Simulation summary

With r²SCAN+rVV10, we obtain for one HF molecule in amorphous Si<sub>4</sub>O<sub>5</sub>N<sub>2</sub> network (at one cell's bottleneck, in a ring of 6 Si, 3 N and 3 O atoms, centred 2.16 Å from the nearest atom of the undisturbed glass, closest contact H to N 1.48 Å, at the transition state) (remark: a learned potential made the glass; for the intact gas, which may also react with the glass) a harmonic wavenumber ν̃ of the highest-frequency guest mode in a rigid glass matrix of 2690 cm-1, a 2nd highest harmonic frequency from the guest-only partial Hessian of 1070 cm-1, a 3rd largest harmonic wavenumber of the guest species with the host immobilized of 1020 cm-1, a harmonic vibrational frequency of the guest's 4th highest mode with the glass atoms frozen of 410 cm-1 and a harmonic vibrational frequency of the guest's 5th highest mode with the glass atoms frozen of 230 cm-1.
Calculations on one Ar atom in hydrogenated amorphous carbon (a-C:H) with 36% H (modelled as C96H54) (at one cell's lowest site, centred 2.64 Å from the nearest atom of the undisturbed glass, closest contact Ar to H 2.68 Å, at rest) with r²SCAN+rVV10 (remark: the glass is a bond-switching model) yield a harmonic wavenumber ν̃ of the highest-frequency guest mode in a rigid glass matrix of 100 cm-1, a 2nd highest harmonic frequency from the guest-only partial Hessian of 70 cm-1 and a 3rd largest harmonic wavenumber of the guest species with the host immobilized of 20 cm-1.
With r²SCAN+rVV10, we obtain for one CO2 molecule in a-SiO<sub>2</sub> (normal density, bond-switching model) (at one cell's bottleneck, in a ring of 7 Si and 7 O atoms, centred 2.42 Å from the nearest atom of the undisturbed glass, closest contact C to O 2.55 Å, at the transition state) (remark: the glass is a bond-switching model) a harmonic wavenumber ν̃ of the highest-frequency guest mode in a rigid glass matrix of 2410 cm-1, a 2nd highest harmonic frequency from the guest-only partial Hessian of 1350 cm-1, a 3rd largest harmonic wavenumber of the guest species with the host immobilized of 630 cm-1, a harmonic vibrational frequency of the guest's 4th highest mode with the glass atoms frozen of 620 cm-1, a harmonic vibrational frequency of the guest's 5th highest mode with the glass atoms frozen of 270 cm-1 and a harmonic vibrational frequency of the guest's 6th highest mode with the glass atoms frozen of 230 cm-1.
With r²SCAN+rVV10, we obtain for one N2 molecule in hydrogenated amorphous silicon nitride (SiN:H) with 20% H (modelled as Si44N62H26) (at one cell's lowest site, centred 2.23 Å from the nearest atom of the undisturbed glass, closest contact N to H 2.23 Å, at rest) (remark: the glass is a bond-switching model; for the intact gas, which may also react with the glass) a harmonic wavenumber ν̃ of the highest-frequency guest mode in a rigid glass matrix of 2470 cm-1, a 2nd highest harmonic frequency from the guest-only partial Hessian of 210 cm-1, a 3rd largest harmonic wavenumber of the guest species with the host immobilized of 200 cm-1, a harmonic vibrational frequency of the guest's 4th highest mode with the glass atoms frozen of 150 cm-1, a harmonic vibrational frequency of the guest's 5th highest mode with the glass atoms frozen of 140 cm-1 and a harmonic vibrational frequency of the guest's 6th highest mode with the glass atoms frozen of 80 cm-1.
With r²SCAN+rVV10, we obtain for one H2 molecule in amorphous ZrO2 (at one cell's lowest site, centred 2.37 Å from the nearest atom of the undisturbed glass, closest contact H to O 2.31 Å, at rest) (remark: a learned potential made the glass; for the intact gas, which may also react with the glass) a harmonic wavenumber ν̃ of the highest-frequency guest mode in a rigid glass matrix of 4220 cm-1, a 2nd highest harmonic frequency from the guest-only partial Hessian of 770 cm-1, a 3rd largest harmonic wavenumber of the guest species with the host immobilized of 640 cm-1, a harmonic vibrational frequency of the guest's 4th highest mode with the glass atoms frozen of 560 cm-1, a harmonic vibrational frequency of the guest's 5th highest mode with the glass atoms frozen of 470 cm-1 and a harmonic vibrational frequency of the guest's 6th highest mode with the glass atoms frozen of 340 cm-1.
Calculations on one NO molecule in borophosphosilicate glass with three B and two P to 14 Si (modelled as Si28B6P4O75) (at one cell's lowest site, centred 3 Å from the nearest atom of the undisturbed glass, closest contact O to O 2.86 Å, at rest) with r²SCAN+rVV10 (remark: the glass is a bond-switching model; the search can miss sites where the gas takes an electron or reacts) yield a harmonic wavenumber ν̃ of the highest-frequency guest mode in a rigid glass matrix of 1990 cm-1, a 2nd highest harmonic frequency from the guest-only partial Hessian of 170 cm-1, a 3rd largest harmonic wavenumber of the guest species with the host immobilized of 130 cm-1, a harmonic vibrational frequency of the guest's 4th highest mode with the glass atoms frozen of 120 cm-1, a harmonic vibrational frequency of the guest's 5th highest mode with the glass atoms frozen of 100 cm-1 and a harmonic vibrational frequency of the guest's 6th highest mode with the glass atoms frozen of 90 cm-1.
Calculations on one Ne atom in amorphous AlN network (at one cell's bottleneck, in a ring of 4 Al and 4 N atoms, centred 1.68 Å from the nearest atom of the undisturbed glass, closest contact Ne to Al 2.04 Å, at the transition state) with r²SCAN+rVV10 (remark: a learned potential made the glass; bonds of the glass change) yield a harmonic wavenumber ν̃ of the highest-frequency guest mode in a rigid glass matrix of 530 cm-1 and a 2nd highest harmonic frequency from the guest-only partial Hessian of 350 cm-1.
With r²SCAN+rVV10, we obtain for one CO2 molecule in amorphous organosilicate dielectric (SiCOH) averaging 0.33 methyl groups per silicon atom (simulated as Si<sub>30</sub>C<sub>10</sub>O<sub>55</sub>H<sub>30</sub>) (at one cell's bottleneck, in a ring of 11 Si and 11 O atoms, centred 1.64 Å from the nearest atom of the undisturbed glass, closest contact O to H 2.38 Å, at the transition state) (remark: the glass is a bond-switching model) a harmonic wavenumber ν̃ of the highest-frequency guest mode in a rigid glass matrix of 2410 cm-1, a 2nd highest harmonic frequency from the guest-only partial Hessian of 1350 cm-1, a 3rd largest harmonic wavenumber of the guest species with the host immobilized of 640 cm-1, a harmonic vibrational frequency of the guest's 4th highest mode with the glass atoms frozen of 630 cm-1, a harmonic vibrational frequency of the guest's 5th highest mode with the glass atoms frozen of 190 cm-1 and a harmonic vibrational frequency of the guest's 6th highest mode with the glass atoms frozen of 160 cm-1.
With r²SCAN+rVV10, we obtain for one CH4 molecule in organosilicate glass (SiCOH) with 25% of its bridges as Si-CH<sub>2</sub>-Si (Si<sub>32</sub>C<sub>16</sub>O<sub>48</sub>H<sub>32</sub> model) (at one cell's bottleneck, in a ring of 11 Si, 5 C and 6 O atoms, centred 1.43 Å from the nearest atom of the undisturbed glass, closest contact H to H 1.79 Å, at the transition state) (remark: the glass is a bond-switching model) a harmonic wavenumber ν̃ of the highest-frequency guest mode in a rigid glass matrix of 3210 cm-1, a 2nd highest harmonic frequency from the guest-only partial Hessian of 3180 cm-1, a 3rd largest harmonic wavenumber of the guest species with the host immobilized of 3150 cm-1, a harmonic vibrational frequency of the guest's 4th highest mode with the glass atoms frozen of 3040 cm-1, a harmonic vibrational frequency of the guest's 5th highest mode with the glass atoms frozen of 1580 cm-1 and a harmonic vibrational frequency of the guest's 6th highest mode with the glass atoms frozen of 1560 cm-1.
Calculations on one NH3 molecule in a-SiOCN containing 11 at.% H (Si<sub>40</sub>O<sub>40</sub>N<sub>18</sub>C<sub>10</sub>H<sub>14</sub> cell) (at one cell's lowest site, centred 2.33 Å from the nearest atom of the undisturbed glass, closest contact N to Si 2.01 Å, at rest) with r²SCAN+rVV10 (remark: the glass is a bond-switching model) yield a harmonic vibrational frequency of the guest's 7th highest mode with the glass atoms frozen of 770 cm-1, a harmonic vibrational frequency of the guest's 8th highest mode with the glass atoms frozen of 740 cm-1, a harmonic vibrational frequency of the guest's 9th highest mode with the glass atoms frozen of 390 cm-1, a harmonic vibrational frequency of the guest's 10th highest mode with the glass atoms frozen of 230 cm-1, a harmonic vibrational frequency of the guest's 11th highest mode with the glass atoms frozen of 210 cm-1 and a harmonic vibrational frequency of the guest's 12th highest mode with the glass atoms frozen of 190 cm-1.
Calculations on one NH3 molecule in Si<sub>40</sub>C<sub>44</sub>H<sub>60</sub> model of a-SiC:H at 42 at% H (at one cell's lowest site, centred 1.76 Å from the nearest atom of the undisturbed glass, closest contact H to H 1.82 Å, at rest) with r²SCAN+rVV10 (remark: the glass is a bond-switching model) yield a harmonic vibrational frequency of the guest's 7th highest mode with the glass atoms frozen of 840 cm-1, a harmonic vibrational frequency of the guest's 8th highest mode with the glass atoms frozen of 760 cm-1, a harmonic vibrational frequency of the guest's 9th highest mode with the glass atoms frozen of 430 cm-1, a harmonic vibrational frequency of the guest's 10th highest mode with the glass atoms frozen of 340 cm-1, a harmonic vibrational frequency of the guest's 11th highest mode with the glass atoms frozen of 310 cm-1 and a harmonic vibrational frequency of the guest's 12th highest mode with the glass atoms frozen of 230 cm-1.
With r²SCAN+rVV10, we obtain for one triplet O2 molecule in amorphous organosilicate dielectric (SiCOH) averaging 0.67 methyl groups per silicon atom (simulated as Si<sub>27</sub>C<sub>18</sub>O<sub>45</sub>H<sub>54</sub>) (at one cell's bottleneck, centred 1.87 Å from the nearest atom of the undisturbed glass, closest contact O to H 2.54 Å, at the transition state) (remark: the glass is a bond-switching model; the search can miss sites where the gas takes an electron or reacts; what the saddle joins is unconfirmed) a harmonic wavenumber ν̃ of the highest-frequency guest mode in a rigid glass matrix of 1630 cm-1, a 2nd highest harmonic frequency from the guest-only partial Hessian of 110 cm-1, a 3rd largest harmonic wavenumber of the guest species with the host immobilized of 80 cm-1, a harmonic vibrational frequency of the guest's 4th highest mode with the glass atoms frozen of 70 cm-1 and a harmonic vibrational frequency of the guest's 5th highest mode with the glass atoms frozen of 60 cm-1.
Calculations on one CO2 molecule in low-k organosilicate glass (SiCOH) with a 1:1 CH3:Si ratio (Si<sub>22</sub>C<sub>22</sub>O<sub>33</sub>H<sub>66</sub> supercell) (at one cell's bottleneck, centred 0.97 Å from the nearest atom of the undisturbed glass, closest contact O to H 2.51 Å, at the transition state) with r²SCAN+rVV10 (remark: the glass is a bond-switching model; a lower path may be missing) yield a harmonic wavenumber ν̃ of the highest-frequency guest mode in a rigid glass matrix of 2410 cm-1, a 2nd highest harmonic frequency from the guest-only partial Hessian of 1350 cm-1, a 3rd largest harmonic wavenumber of the guest species with the host immobilized of 640 cm-1, a harmonic vibrational frequency of the guest's 4th highest mode with the glass atoms frozen of 630 cm-1, a harmonic vibrational frequency of the guest's 5th highest mode with the glass atoms frozen of 120 cm-1 and a harmonic vibrational frequency of the guest's 6th highest mode with the glass atoms frozen of 100 cm-1.
With r²SCAN+rVV10, we obtain for one Kr atom in non-crystalline SiCN hydrogenated to 39 at.% H (cell formula Si<sub>36</sub>N<sub>22</sub>C<sub>28</sub>H<sub>54</sub>) (at one cell's lowest site, centred 2.17 Å from the nearest atom of the undisturbed glass, closest contact Kr to H 2.80 Å, at rest) (remark: the glass is a bond-switching model) a harmonic wavenumber ν̃ of the highest-frequency guest mode in a rigid glass matrix of 70 cm-1, a 2nd highest harmonic frequency from the guest-only partial Hessian of 60 cm-1 and a 3rd largest harmonic wavenumber of the guest species with the host immobilized of 50 cm-1.
Calculations on one CH4 molecule in amorphous silicon oxycarbide with 9% C and no H (modelled as Si42C10O64) (at one cell's bottleneck, in a ring of 10 Si, 1 C and 9 O atoms, centred 2.34 Å from the nearest atom of the undisturbed glass, closest contact H to O 2.04 Å, at the transition state) with r²SCAN+rVV10 (remark: the glass is a bond-switching model) yield a harmonic vibrational frequency of the guest's 13th highest mode with the glass atoms frozen of 290 cm-1 and a harmonic vibrational frequency of the guest's 14th highest mode with the glass atoms frozen of 230 cm-1.
Calculations on one Ar atom in phosphosilicate glass with one P to eight Si (modelled as Si32P4O74) (at one cell's bottleneck, in a ring of 9 Si, 1 P and 10 O atoms, centred 2.23 Å from the nearest atom of the undisturbed glass, closest contact Ar to O 2.70 Å, at the transition state) with r²SCAN+rVV10 (remark: the glass is a bond-switching model) yield a harmonic wavenumber ν̃ of the highest-frequency guest mode in a rigid glass matrix of 240 cm-1 and a 2nd highest harmonic frequency from the guest-only partial Hessian of 140 cm-1.
With r²SCAN+rVV10, we obtain for one H2 molecule in amorphous GeS<sub>2</sub> network (at one cell's lowest site, centred 3.36 Å from the nearest atom of the undisturbed glass, closest contact H to S 3.13 Å, at rest) (remark: a learned potential made the glass) a harmonic wavenumber ν̃ of the highest-frequency guest mode in a rigid glass matrix of 4360 cm-1, a 2nd highest harmonic frequency from the guest-only partial Hessian of 210 cm-1, a 3rd largest harmonic wavenumber of the guest species with the host immobilized of 200 cm-1, a harmonic vibrational frequency of the guest's 4th highest mode with the glass atoms frozen of 130 cm-1 and a harmonic vibrational frequency of the guest's 5th highest mode with the glass atoms frozen of 120 cm-1.
With r²SCAN+rVV10, we obtain for one CH4 molecule in amorphous SiO2 with one OH group to six Si (modelled as Si36O75H6) (at one cell's bottleneck, centred 0.54 Å from the nearest atom of the undisturbed glass, closest contact H to O 2.27 Å, at the transition state) (remark: the glass is a bond-switching model) a harmonic vibrational frequency of the guest's 13th highest mode with the glass atoms frozen of 200 cm-1 and a harmonic vibrational frequency of the guest's 14th highest mode with the glass atoms frozen of 140 cm-1.
With r²SCAN+rVV10, we obtain for one CH4 molecule in a-SiBCN containing 8 at.% H (Si<sub>28</sub>B<sub>24</sub>N<sub>54</sub>C<sub>8</sub>H<sub>10</sub> cell) (at one cell's bottleneck, in a ring of 3 Si, 4 B, 1 C and 6 N atoms, centred 1.37 Å from the nearest atom of the undisturbed glass, closest contact H to H 1.90 Å, at the transition state) (remark: the glass is a bond-switching model; for the intact gas, which may also react with the glass) a harmonic vibrational frequency of the guest's 13th highest mode with the glass atoms frozen of 390 cm-1 and a harmonic vibrational frequency of the guest's 14th highest mode with the glass atoms frozen of 320 cm-1.
With r²SCAN+rVV10, we obtain for one N2 molecule in a-Si:H with 10 at.% H (H<sub>12</sub>Si<sub>108</sub> model) (at one cell's lowest site, centred 2.35 Å from the nearest atom of the undisturbed glass, closest contact N to H 2.35 Å, at rest) (remark: a learned potential made the glass; for the intact gas, which may also react with the glass) a harmonic wavenumber ν̃ of the highest-frequency guest mode in a rigid glass matrix of 2450 cm-1, a 2nd highest harmonic frequency from the guest-only partial Hessian of 170 cm-1, a 3rd largest harmonic wavenumber of the guest species with the host immobilized of 150 cm-1, a harmonic vibrational frequency of the guest's 4th highest mode with the glass atoms frozen of 110 cm-1, a harmonic vibrational frequency of the guest's 5th highest mode with the glass atoms frozen of 100 cm-1 and a harmonic vibrational frequency of the guest's 6th highest mode with the glass atoms frozen of 60 cm-1.
Calculations on one Ar atom in amorphous Nb<sub>2</sub>O<sub>5</sub> network (at one cell's lowest site, centred 2.61 Å from the nearest atom of the undisturbed glass, closest contact Ar to O 2.77 Å, at rest) with r²SCAN+rVV10 (remark: a learned potential made the glass) yield a harmonic wavenumber ν̃ of the highest-frequency guest mode in a rigid glass matrix of 170 cm-1, a 2nd highest harmonic frequency from the guest-only partial Hessian of 130 cm-1 and a 3rd largest harmonic wavenumber of the guest species with the host immobilized of 110 cm-1.
Calculations on one Ar atom in amorphous Si<sub>2</sub>N<sub>2</sub>O network (at one cell's lowest site, centred 2.42 Å from the nearest atom of the undisturbed glass, closest contact Ar to O 2.61 Å, at rest) with r²SCAN+rVV10 (remark: a learned potential made the glass) yield a harmonic wavenumber ν̃ of the highest-frequency guest mode in a rigid glass matrix of 230 cm-1, a 2nd highest harmonic frequency from the guest-only partial Hessian of 180 cm-1 and a 3rd largest harmonic wavenumber of the guest species with the host immobilized of 90 cm-1.
Calculations on one H2O molecule in non-crystalline SiCN hydrogenated to 21 at.% H (cell formula Si<sub>46</sub>N<sub>32</sub>C<sub>26</sub>H<sub>28</sub>) (at one cell's lowest site, centred 2.02 Å from the nearest atom of the undisturbed glass, closest contact H to H 1.67 Å, at rest) with r²SCAN+rVV10 (remark: the glass is a bond-switching model; bonds of the glass change; for the intact gas, which may also react with the glass) yield a harmonic vibrational frequency of the guest's 7th highest mode with the glass atoms frozen of 480 cm-1, a harmonic vibrational frequency of the guest's 8th highest mode with the glass atoms frozen of 240 cm-1 and a harmonic vibrational frequency of the guest's 9th highest mode with the glass atoms frozen of 200 cm-1.
Calculations on one NH3 molecule in amorphous sp²-bonded BN (at one cell's bottleneck, in a ring of 6 B and 6 N atoms, centred 1.88 Å from the nearest atom of the undisturbed glass, closest contact H to N 1.82 Å, at the transition state) with r²SCAN+rVV10 (remark: the glass is a bond-switching model; for the intact gas, which may also react with the glass; a lower path may be missing) yield a harmonic wavenumber ν̃ of the highest-frequency guest mode in a rigid glass matrix of 3640 cm-1, a 2nd highest harmonic frequency from the guest-only partial Hessian of 3590 cm-1, a 3rd largest harmonic wavenumber of the guest species with the host immobilized of 3450 cm-1, a harmonic vibrational frequency of the guest's 4th highest mode with the glass atoms frozen of 1680 cm-1, a harmonic vibrational frequency of the guest's 5th highest mode with the glass atoms frozen of 1570 cm-1 and a harmonic vibrational frequency of the guest's 6th highest mode with the glass atoms frozen of 1120 cm-1.